Simulation summary

r2SCAN with semicore states run on amorphous InGaZnO_x (In/Ga/Zn molar ratio 4/1/1), In atom (bonded to 6 O at 2.10 to 2.26 Å), quenched, defect-free, sample ID 2 (remark: such values missed their lab check, which had only other elements; a learned potential made the glass) finished: quadrupole coupling C_Q of ¹¹⁵In = 155 MHz
DD-PBE0 run on interstitial H₂ in amorphous InGaZnO_x (In:Ga:Zn = 2:1:1), Fermi energy at the conduction band edge, relative to gaseous H₂ (remark: a learned potential made the glass; not checked against measurements) finished: standard deviation over sites beside voids of the formation energy (charge 0, where H2 stays whole) = 0.17 eV
r2SCAN+rVV10 run on amorphous-phase Si₂N₂O, reaction Si-N + HF → Si-F + H-N of one molecule with one Si-N bond, for one 1.76 Å bond chosen to give a low-energy product, with 2 O plus 2 N around the Si under attack and 3 Si around the leaving N, at 116° and 130° to the bond (remark: a learned potential made the glass; the molecule splits at another bond first; the attacked bond doesn't fully break) finished: zero-point correction to the reaction energy (from the free gas and the empty glass) = 0.14 eV
ωB97M-V//ωB97X-D3(BJ) run on AlH₂(NH₂)⁻(g) → AlH(NH₂)(g) + H⁻(g) (remark: not checked against measurements; the ion is at best metastable) finished: dissociation energy at 0 K = 2.68 eV
r2SCAN with half a core hole run on amorphous indium gallium oxide with an atomic In:Ga ratio of 3:1, O atom (neighbours In at 2.04 Å (which has 6 O), In at 2.06 Å (5 O), In at 2.07 Å (3 O); 3.63 Å from the defect) at an O vacancy (charge 0; the missing O was bonded to 4 In; nearest metals In at 1.8 Å, In at 2.2 Å, In at 2.3 Å, In at 2.4 Å and Ga at 3.6 Å), broadening of 1 eV, energy axis shifted so the ZnO peak matches experiment (remark: such values missed their lab check; a learned potential made the glass) finished: onset of the O K-edge absorption (where the cross-section reaches 0.25 Mb) = 531.01 eV, centroid of the O K-edge absorption (over 528 to 548 eV) = 538.52 eV, peak energy of the O K-edge absorption (1st of 4 peaks) = 532.9 eV, peak energy of the O K-edge absorption (2nd of 4 peaks) = 534.6 eV, peak energy of the O K-edge absorption (3rd of 4 peaks) = 538.1 eV, peak energy of the O K-edge absorption (4th of 4 peaks) = 542.9 eV
r2SCAN+rVV10 run on bare TiSi₂ (001) substrate (C54 phase), surface Ti atom (bonded to 8 Si, and to In of the adsorbate; 0.1 Å below the adsorbate-free surface's top heavy atom) beside reacted InMe3 (split into C2H6In (on Si and Ti) and CH3 (on Si)), surface concentration Γ = 0.64 nm⁻² (remark: the thin slab distorts; the surface is metastable, as it has a lower form; other products may be lower) finished: shortest bond length Ti-Si = 2.50 Å, longest bond length Ti-Si = 2.95 Å, bond length Ti-In (to the adsorbate) = 3.29 Å
RPBE ΔSCF on r2SCAN+rVV10 geometries run on clean RuAl(110), C atom (bonded to 3 H and O; C-O 1.42 Å; one of 3 alike) of intact adsorbed Ti(OMe)4, surface concentration Γ = 1.00 nm⁻² (remark: not checked against measurements) finished: core-level C 1s binding-energy shift (relative to C bonded to 3 H and O in gaseous Ti(OMe)4, after adding the adsorbate-free surface's work function) = -1.39 eV
HSE06 on r2SCAN geometries run on amorphous InGaZnO_x (In/Ga/Zn molar ratio 1/1/2), Ga atom (bonded to 4 O; 3.99 Å from the defect) at an O vacancy (charge +2; the missing O was bonded to 1 In, 1 Ga and 2 Zn; nearest metals Zn at 2.4 Å, In at 2.4 Å, Zn at 2.6 Å, Ga at 2.8 Å and Ga at 3.6 Å) (remark: such values missed their lab check; a learned potential made the glass; includes a lasting rearrangement of the glass) finished: quadrupole coupling C_Q of ⁷¹Ga = 10.9 MHz
DD-PBE0 on r2SCAN geometries run on an extra Cs atom in fluorosilicate glass (SiOF) with 7% F, Fermi level at mid-gap (remark: not checked against measurements; the glass is a bond-switching model) finished: most stable charge state = 1 e
ωB97M-V/SMD//B3LYP-D4 run on the aqueous cleavage of the Si-N bond of Si(OH)3-NH2 (a cluster model of silicon nitride) by acid hydrolysis with H3O⁺, 6 further explicit waters, etchant at 1 mol/L, associative path (remark: this method missed its lab check) finished: electronic energy of the reactant complex relative to the separated reactants = -90.3 kJ/mol, electronic energy of the first transition state relative to the separated reactants (Si-O forms) = -69.0 kJ/mol, electronic energy of the first intermediate relative to the separated reactants (adduct) = -96.1 kJ/mol, electronic energy of the second transition state relative to the separated reactants (H transfer) = -87.6 kJ/mol, electronic energy of the second intermediate relative to the separated reactants (adduct) = -93.6 kJ/mol, electronic energy of the third transition state relative to the separated reactants (Si-N breaks) = -67.7 kJ/mol
RPBE//rev-vdW-DF2 run on formation of cyclo[CCCH₂CH₂CHCHCHCH₂]* and H* from cyclo[CCH₂CH₂CHCHCHCH₂CH]* on the Rh(211) facet finished: activation barrier from the adsorbed reactant = 0.65 eV
r2SCAN run on amorphous InGaZnO₄ with a low mass density of 5.53 g cm⁻³, O atom (bonded to 1 In, 1 Ga and 1 Zn; 3.76 Å from the defect) at interstitial H (charge +1; as a hydroxyl; nearest metals Ga at 2.4 Å, In at 2.7 Å, Ga at 2.8 Å, Zn at 2.9 Å and Ga at 2.9 Å) (remark: such values missed their lab check; a learned potential made the glass) finished: quadrupole coupling C_Q of ¹⁷O = 4.50 MHz, field-gradient asymmetry η = 0.08
r2SCAN run on Al (space group Fm-3m), H-S pair (interstitial H and S off-centre on a vacant Al site), 108-site supercell, 2.52 Å apart, sharing no host neighbours, H beside 3 Al, S beside 3 Al finished: displacement of S off the lattice site = 0.78 Å
r2SCAN run on amorphous InGaZnO_x (In/Ga/Zn molar ratio 1/2/1), O atom (bonded to 1 In and 2 Ga; 2.42 Å from the defect) at interstitial H (charge -1; as H on metal; nearest metals Zn at 1.6 Å, In at 2.2 Å, Ga at 2.2 Å, Ga at 3.3 Å and Zn at 3.6 Å) (remark: such values missed their lab check; a learned potential made the glass; usually not the lowest form at this charge; includes a lasting rearrangement of the glass) finished: quadrupole coupling C_Q of ¹⁷O = 4.35 MHz, field-gradient asymmetry η = 0.87
PBE0-D3(BJ)//ωB97X-D3(BJ) run on gas-phase ion-pair formation e⁻ + HCl → Cl⁻ + H⁺ + e⁻ (remark: not checked against measurements) finished: thermochemical threshold energy at 0 K = 14.42 eV
RPBE run on (11-22) twin interface in WC with the WC-type structure (remark: not checked against measurements) finished: grain boundary energy = 3.337 J/m²
rev-vdW-DF2//r2SCAN+rVV10 run on bare TiN(100), reaction MeSH → CH3S* + H* (by C-H scission, with the H going to the surface's N; MeSH = methanethiol), 1.16 nm² cell (remark: r2SCAN+rVV10 missed its lab check on barriers) finished: activation barrier (from the adsorbed state) = 1.25 eV, transition-state energy (relative to the separated reactants) = 0.53 eV
PBEsol ΔSCF on r2SCAN+rVV10 geometries run on β-Si₃N₄(0001) slab terminated by 6.0 NH₂ and 6.0 NH per square nanometer of surface, C atom (in C4H12NSi; bonded to N and 3 C) of the adsorbed product of the step N-H* + SiH2(NHtBu)2 → N-SiH2(NHtBu)* + tBuNH2, surface concentration Γ = 0.67 nm⁻² (remark: its lab check passed, but had no case like this; the product may have lower forms) finished: core-level C 1s binding energy (from the vacuum level of the adsorbate-free surface, calibrated to one measured line) = 290.59 eV
r2SCAN+SOC run on Pt3Ge2 (space group Cmcm), r2SCAN structure, axes a < c < b finished: ballistic conductance per area (across the (111) plane) = 0.638 ×10¹⁵ S/m²
r2SCAN + T-matrix and Boltzmann transport run on cubic BAs, substitutional fluorine on the arsenic site, charge state -1, 1 unpaired electron, off-center F, free-carrier scattering neglected (remark: this method missed its lab check on dopants that give free carriers; leaves out scattering by the defect's spin or reorientation) finished: lattice thermal conductivity at 300 K (1e17 defects/cm³) = 1400 W/(m K), lattice thermal conductivity at 300 K (1e18 defects/cm³) = 1080 W/(m K), lattice thermal conductivity at 300 K (1e19 defects/cm³) = 397 W/(m K), lattice thermal conductivity at 300 K (1e20 defects/cm³) = 105 W/(m K)
r2SCAN+rVV10//rev-vdW-DF2 run on NiSi (space group Pnma, no. 62), (110) surface plane, outer planes as cut: Si/Ni2/Si/Si at depths of 0.0/0.5/1.0/1.4 Å, axes: 5.2 × 3.4 × 5.6 Å (remark: not checked against measurements) finished: surface energy = 2.25 J/m²
B2GP-PLYP-D3(BJ)//ωB97X-D3(BJ) run on gas-phase bond fission of AsOF₂ yielding AsF₂ + O (remark: not checked against measurements) finished: bond dissociation energy at 0 K = 3.18 eV
LAK on r2SCAN geometries run on amorphous InGaZnO_x (In/Ga/Zn molar ratio 1/3/2), O atom (bonded to 2 In and 1 Ga at 1.80 to 2.24 Å), quenched, defect-free, sample ID 4 (remark: such values missed their lab check; a learned potential made the glass) finished: quadrupole coupling C_Q of ¹⁷O = 5.00 MHz
RPBE ΔSCF on r2SCAN+rVV10 geometries run on clean Co(0001) surface, Cl atom (in Cl2Si; bonded to Si; one of 2 alike) of reacted SiCl4 (split into Cl2Si (on Co) and 2 × Cl (on Co)), surface concentration Γ = 1.19 nm⁻² (remark: its lab check passed, but had no case like this; other products may be lower) finished: core-level Cl 2p3/2 binding energy (from the Fermi level, calibrated to one measured line) = 198.95 eV
r2SCAN run on amorphous indium gallium oxide with an atomic In:Ga ratio of 1:1, O atom (bonded to 1 In and 2 Ga; 2.78 Å from the defect) at an O vacancy holding one H (charge +1; as H on metal; the missing O was bonded to 1 In and 3 Ga; nearest metals Ga at 1.8 Å, In at 2.0 Å, Ga at 2.5 Å, Ga at 2.7 Å and Ga at 3.0 Å) (remark: such values missed their lab check; a learned potential made the glass; the sign means little, as η is near 1) finished: quadrupole coupling C_Q of ¹⁷O = 5.21 MHz, field-gradient asymmetry η = 1
harmonic transition-state theory on optB88-vdW//rev-vdW-DF2 run on CH₂CH(CH₂)OH* dissociation to CH₂C(CH₂)OH* + H* at the (111) surface of iridium (remark: the same calculation in rev-vdW-DF2 missed its lab check on barriers) finished: log10 of the forward rate constant in s⁻¹ (200 °C) = 8.4, log10 of the forward rate constant in s⁻¹ (300 °C) = 9.4, log10 of the forward rate constant in s⁻¹ (400 °C) = 10.0, log10 of the backward rate constant in s⁻¹ (300 °C, per site at unit coverages) = 5.7
HISS run on low quartz (SiO₂), substitutional hafnium on the silicon site neighboring a hydrogen interstitial defect, spin magnetic moments of 1 and 0 μB in charge states 0 and -1, respectively, metastable in charge state -1 (remark: one charge is never the lowest (negative U); one vibration describes it poorly; such values missed their lab check) finished: Huang Rhys factor (charge 0, from the geometry of charge -1) = 88, effective phonon energy (charge 0, along the 0/-1 configuration coordinate) = 20 meV, Huang Rhys factor (charge -1, from the geometry of charge 0) = 83, effective phonon energy (charge -1, along the 0/-1 configuration coordinate) = 24 meV, emission width at 0 K (electron capture at charge 0) = 0.61 eV, emission width at 0 K (hole capture at charge -1) = 0.61 eV
LAK on r2SCAN geometries run on amorphous InGaZnO_x (In/Ga/Zn molar ratio 2/3/1), Zn atom (bonded to 6 O at 2.00 to 2.46 Å), quenched, defect-free, sample ID 1 (remark: such values missed their lab check; a learned potential made the glass) finished: quadrupole coupling C_Q of ⁶⁷Zn = 22.5 MHz
r2SCAN run on Ta (space group Im-3m, no. 229), freestanding NW (wire axis ∥ [111], D = 0.75 nm), 7-atom repeat unit (remark: this method missed its lab check on elements' work functions; magnetic here, unlike the bulk, perhaps spuriously) finished: work function = 3.78 eV
r2SCAN on r2SCAN+rVV10 geometries run on clean Mo(110) surface, adsorbed product of the step TiCl2* → TiCl* + Cl* (earlier: TiCl4 dissociates at its bond to Cl, then the fragment gives Cl to the face), surface concentration Γ = 0.89 nm⁻² (remark: the product may have lower forms) finished: work function with the adsorbate = 4.12 eV
r2SCAN run on peroxide defect formed by hole self-trapping (charge state +2) in a-In₂O₃, in the few-Å vicinity of a VBM O atom, initially threefold coordinated by In (2.06, 2.15, 2.17 Å) (remark: a learned potential made the glass; not checked against measurements, and a related check on crystals missed; one site in one model) finished: transition level below conduction band (+2/0) = 0.82 eV, transition level above valence band (+2/0) = 0.18 eV
TASK on r2SCAN geometries run on Si₃Ge (P-4m2) doped with tellurium to 7.5×10²⁰ cm⁻³ (2.08% of the silicon sites), ordered alloy, periodic array of neutral dopants, site beside 2 Si and 2 Ge, at the undoped r2SCAN lattice, site symmetry mm2, no spin-orbit coupling (remark: the same calculation in HSE06 missed its lab check; another form is close in energy, and other methods may prefer it) finished: calculated change in the band gap on doping (between the host-like band edges) = -0.015 eV